First-principles data

When a (100)-oriented PdTa surface (P4/nmm, no. 129) (film thickness 8.2 Å) is calculated with HSE06 (remark: doubtful: it includes the strain energy of another functional's geometry), the surface energy per unit area is 2.77 J/m2.